DFT results

Calculations on Y2CuAgSn (Pm) with r²SCAN+D3(BJ)-ATM (remark: doubtful: the cell and its end members may not have kept one structure) yield a mixing enthalpy with respect to Cmmm Y$_{2}$Cu$_{2}$Sn and Cmmm Y$_{2}$Ag$_{2}$Sn of 15.00 meV/atom.